DFT results

| Crystal | Space group | Theory | Lowest optical phonon at the zone centre (negative if imaginary) [cm⁻¹] |
|---|---|---|---|
| orthorhombic TiW4Ta | Cmm2, No. 35 | MACE-MPA-0 (machine-learned potential) | 50.91 |
| orthorhombic ReLaSi2 | Cmcm, No. 63 | SevenNet-0 (machine-learned potential) | 57.53 |